We ran r2SCAN meta-GGA on CsCl-type LiAg (110) (slab thickness = 8.9 Å) and found that its specific surface energy is 0.68 J/m2.
When Na2CdPb (110) in F-43m, no. 216 (slab thickness = 5.3 Å) is calculated with PET-OMat-S (machine-learned potential), the specific surface energy is 0.24 J/m2.